First-principles data

IrKTe2 (P-3m1); r²SCAN+rVV10; elastic bulk modulus 54 GPa; shear elastic modulus 32 GPa; Young modulus 80 GPa